Calculations on MoP [P6̄m2] (WC-type phase, stretched in the [21̄1̄0] direction under uniaxial stress conditions) with RPBE yield a true stress σ at a tensile strain of 1% of 2.60 GPa, a true stress σ at a tensile strain of 2.5% of 6.17 GPa, a true stress σ at a tensile strain of 5% of 11.3 GPa, a true stress σ at a tensile strain of 7.5% of 15.5 GPa, a true stress σ at a tensile strain of 10% of 18.7 GPa and a true stress σ at a tensile strain of 12.5% of 20.6 GPa.
With HSE06-D3//r2SCAN+rVV10, we obtain for HNEt2 adsorbed on fluorinated α-Al2O3(0001), with 15.3 bridging F per nm² (molecular adsorption, coverage 0.73 nm⁻²) (remark: not checked against measurements) an adsorbate binding energy E_b (more negative = stronger binding) of -0.46 eV.
With r2SCAN meta-GGA, we obtain for an O atom (neighbours Ga at 1.81 Å (which has 4 O), Ga at 1.84 Å (4 O), Ga at 1.90 Å (5 O)) in a-Ga-Zn-O (cation ratio Ga:Zn = 2:1) (defect-free, melt-quenched sample 1) (remark: not checked against measurements; a learned potential made the glass) an initial-state O 1s core-level binding energy shift relative to the O average in the defect-free film of 0.10 eV.
Calculations on a full inhibitor layer of methanesulfonic acid (bound by MeSO3H + OH* → CH3SO3* + H2O) on methylated amorphous SiO₂ with 2.8 Si-CH₃/nm² and 1.4 OH/nm² (model of SiOCH) (A = 1.45 nm², θ = 0.7 molecules nm⁻²) with r2SCAN+rVV10 (remark: another form might fill its gaps; one patch of a glass that a learned potential made; the slab may have a lower form) yield a vdW surface coverage fraction of 0.16, a largest gap diameter of 11.2 Å and an average elevation of the molecules' outermost atoms above the surface of 2.0 Å.